Calculated properties

Formula, System, Theory, Remark, Result
CH3CH(CH)OH(ads) → CH3CH(C)OH(ads) + H(ads) on the Co(0001) surface, -, optB88-vdW//rev-vdW-DF2, not checked against measurements, reaction energy (each species adsorbed separately) -0.36 eV
bare Ru(0001), "reaction nPrCOOH → C4H7O2* + H* (by C-H scission; nPrCOOH = butanoic acid), 1.01 nm² cell", RPBE//r2SCAN+rVV10, not checked against measurements, "reaction energy (from the separated reactants to the adsorbed products, with the surface annealed) 0.24 eV"
bare (111) face of copper, "reaction C6H13S* + H2O → HexSH + OH* at a full inhibitor layer of hexanethiol (bound by HexSH → C6H13S* + ½ H2; 6.1 per nm²), slab cell with a surface area of 1.48 nm²", RPBE//r2SCAN+rVV10, r2SCAN+rVV10 missed its lab check on layers' densities and losses, reaction energy (from the separated reactants to the adsorbed products) 2.02 eV; reaction energy (from the separated reactants to the separated products) -0.42 eV; desorption energy of the gaseous product -2.44 eV
CF3C(O)CO(ads) → CC(CF3)O(ads) + O(ads) on the Rh(211) surface, -, r2SCAN+rVV10//rev-vdW-DF2, not checked against measurements; the slab's lower magnetic state isn't used, reaction energy (each species adsorbed separately) -0.57 eV
reaction Co(Me-amd)* → Co* + Me-amd* on Al/Co-terminated CoAl(110), "Me-amd: N,N'-dimethylacetamidinate", r2SCAN+rVV10//rev-vdW-DF2, this method puts whole depositions too far uphill; the energy of spin polarization is rev-vdW-DF2's; the program warned about an electronic state; the slab's lower magnetic state isn't used, reaction energy (each species adsorbed separately) -0.11 eV
reaction MoHCp(CO)3* + O* → MoH(CO)3* + cyclo[CH(O)CHCHCHCH]* on Mo(110), -, RPBE//rev-vdW-DF2, this method puts whole depositions too far uphill, reaction energy (each species adsorbed separately) 1.74 eV
glassy Si4O5N2, "reaction Si-N + HF → Si-F + H-N of one molecule with one Si-N bond, site selected for a low-energy activated complex, Si–N distance 1.62 Å, first shell of 3 N and 1 O for the attacked Si and 2 Si for the leaving N, Si–N–Si = 142°", r2SCAN on r2SCAN+rVV10 geometries, the same calculation in r2SCAN+rVV10 missed its lab check on reaction energies; a learned potential made the glass; the attacked bond doesn't fully break, "reaction energy (from the free gas and the empty glass, negative if favourable) -1.91 eV"
conversion of adsorbed CH2CH and adsorbed oxygen into adsorbed C2H2 and adsorbed OH on Ir(111), -, optB88-vdW//rev-vdW-DF2, not checked against measurements, reaction energy (each species adsorbed separately) -0.04 eV